Computed values

titanium iron rhodium antimonide (Ti$_{2}$FeRhSb$_{2}$) in R3m, (0001) face, top layer Ti, then Rh and, on the other side, top layer Sb, then Fe by r²SCAN => mean specific surface energy 1.57 J m-2, average tensile surface stress (τ$_{11}$ + τ$_{22}$)/2 0.1 N/m
bismuth gallium sulfide (Bi$_{3}$GaS$_{6}$) in Cmc2$_{1}$, $\mathrm{Fe_{Ga}}$ by r²SCAN+rVV10 with HSE06 band edges (remark: further charges may be stable) => PL FWHM (300 K, hole capture, initial charge -1) 0.28 eV
Cr2P5O16 in P2/c, (001) surface, ending in O over O and P, from the bulk band edges by r²SCAN => electron affinity χ 8.16 eV
magnesium zinc oxide (MgZn$_{2}$O$_{3}$) in Cc, (010) face, top layer MgZnO$_{2}$, then Zn$_{2}$O$_{2}$ by r²SCAN => outward shift δz of outer Mg atoms with respect to mid-slab -0.12 Å, outward shift δz of outer O atoms with respect to mid-slab -0.01 Å, outward shift δz of outer Zn atoms with respect to mid-slab -0.25 Å
Sr2Fe2OSe2F2 in I4/mmm, (103) surface, ending in FeO over Se, from the bulk band edges by HSE => electron affinity χ 2.49 eV
wurtzite-derived Mg2SbN3 in Cmc21, Mg vacancy by r²SCAN with HSE06 band edges (remark: further charges may be stable) => (2+/0) thermodynamic transition level above the valence band edge 0.78 eV, (2+/0) thermodynamic transition level below the conduction band edge 1.92 eV, (0/2-) thermodynamic transition level above the valence band edge 2.46 eV, (0/2-) thermodynamic transition level below the conduction band edge 0.24 eV
BeGeN$_{2}$ in Pna2$_{1}$, $\mathrm{C_{N}}$, 4a site at (0.09, 0.63, 0.39) by HSE => (+/0) thermodynamic transition level above the valence band edge 0.02 eV, (+/0) thermodynamic transition level below the conduction band edge 5.01 eV, (0/-) thermodynamic transition level above the valence band edge 1.42 eV, (0/-) thermodynamic transition level below the conduction band edge 3.61 eV
platinum sulfide (PtS) in P4$_{2}$/m, (101) face, top layer Pt, then 2 S, from the bulk band edges by r²SCAN => E$_{vac}$ − E$_{VBM}$ 5.51 eV